With DFT (r2SCAN), we obtain for Y2FeZnC (P4/mmm) (+3.6% uniaxial strain along [110]) a lowest ω_opt(Γ) (< 0 if imaginary) of 42.37 cm-1. With PET-OMat-S (machine-learned potential), we obtain for MgNiSc (P-62m) a lowest ω_opt(Γ) (< 0 if imaginary) of 108.7 cm-1.